DFT results

compound; symmetry; system; method; surface energy [J m⁻²]
rhombohedral Pb5Sn4Te10; #166; (0001) surface plane; r2SCAN meta-GGA; 0.09
tetragonal LaNiSi; #109; (112) surface plane, no spin; r2SCAN+rVV10; 1.30
orthorhombic VRh; #65; (110) surface plane; r2SCAN+rVV10; 2.81
cubic LiPt2Al; #225; (331) surface plane; r2SCAN+rVV10; 1.80